## RhCa4 in Pm-3m
r²SCAN results
V/N: 34.9 A^3/atom

## Al2NbTi3C2 in P3m1
r²SCAN results
mean Ti Bader volume: 10.0 Å3
mean Nb Bader volume: 14.6 Å3
mean Al Bader volume: 21.3 Å3
mean C Bader volume: 12.4 Å3